| compound | space group | functional | remark | enthalpy of mixing ΔH_mix from the Cmmm end members Sc₄Sb₃Te and Y₄Sb₃Te [meV atom⁻¹] |
|---|---|---|---|---|
| Sb₃Sc₃TeY | Amm2 | HSE06 | doubtful: it includes the strain energy of another functional's geometry | 10.59 |
| Sb₃Sc₂TeY₂ | Cmmm | SG4 | doubtful: it includes the strain energy of another functional's geometry | 35.02 |